First-principles data

We ran LAK on r²SCAN geometries on an O atom (bonded to 2 In and 2 Zn; 3.64 Å from the defect) at interstitial H (charge -1; as H on metal; nearest metals In at 1.9 Å, In at 2.0 Å, Ga at 2.7 Å, Ga at 2.8 Å and Zn at 3.0 Å) in amorphous InGaZnO4 (cooled at 3 K/ps) (remark: such values missed their lab check; a learned potential made the glass; usually not the lowest form at this charge) and found that its ¹⁷O NMR quadrupolar coupling parameter C_Q is 3.60 MHz.

We ran GGA-PBEsol on the band of the antisymmetric C-H stretch of CH3 bonded to C (5 modes per cell) at the reacting site before the step O-H* + O-Hf(NEtMe)3* → (O)2Hf(NEtMe)2* + HNEtMe (earlier: Hf(NEtMe)4 binds at O-H and loses NEtMe as HNEtMe) on amorphous SiO₂ with 4.1 OH/nm² (cell area 1.5 nm²) (remark: not checked against measurements; one small patch, and a learned potential made the glass; rough, from few k-points) and found that its IR intensity per cell summed over both in-plane directions is 70 km/mol.

We ran transition-state theory on HSE06-D3(BJ)//r²SCAN+rVV10 with a ωB97M-V cluster correction on the reaction Si3H8(g) → SiH(SiH3)2* + H* (dissociative adsorption) at the two atoms of one dimer (bare Si and bare Si) on Cl-terminated Si(001)-2×1 (except at the reaction site) (2.36 nm² supercell) (remark: r2SCAN+rVV10 missed its lab check on barriers) and found that its log10 surface reaction rate constant (s⁻¹, from the adsorbed state, 800 °C) is 11.1 and its log10 surface reaction rate constant (s⁻¹, from the adsorbed state, 1000 °C) is 11.4.

When a surface Mo atom (bonded to 10 Mo, and to 3 C of the adsorbate; 0.1 Å above the adsorbate-free surface's top heavy atom) beside intact adsorbed thiophene on uncovered (110) face of molybdenum (adsorbed at an areal density of 0.89/nm²) is calculated with r²SCAN+rVV10 (remark: at best metastable, as a reacted form is lower), the shortest Mo–Mo bond length is 2.73 Å, the maximum Mo–Mo bond length is 3.21 Å, the shortest Mo–C_ads bond distance is 2.15 Å and the maximum Mo–C bond distance to the adsorbate is 2.46 Å.

When the reaction N-BCl2* + N2H4 → N-BCl(NHNH2)* + HCl (co-reactant's ligand exchange; following N-H* + BCl3 → N-BCl2* + HCl; the grafted B is bonded to one NH of the surface) on β-Si₃N₄(0001) surface with 6.0 NH₂/nm² and 6.0 NH/nm² (1.50 nm² surface cell) is calculated with transition-state theory on RPBE//r²SCAN+rVV10 (remark: r2SCAN+rVV10 missed its lab check on barriers; the products lie above the transition state), the log10 k_ads→TS (k in s⁻¹) at 400 °C is 8.3.

When the Hᵢ-Nᵢ complex in baddeleyite-type HfO₂ (net magnetization 1 μB (q = -1), 0 μB (q = -2), metastable geometry for q = -2) is calculated with HISS + one-dimensional multiphonon theory with HSE06 coupling (remark: one charge is never the lowest (negative U); the same atoms are lower as another defect; other routes probably dominate; depends on where the coupling is taken; such values missed their lab check badly, and real capture can be far faster), the direct multiphonon electron capture cross-section at 300 K, charge state -1 is 4.6e-21 cm².

When the reaction Ru(chd)* → Ru* + chd* on Ru(0001) (chd: 1,3-cyclohexadiene) is calculated with optB88-vdW//rev-vdW-DF2 (remark: this method puts whole depositions too far uphill), the energy of reaction with all species adsorbed separately is -0.01 eV.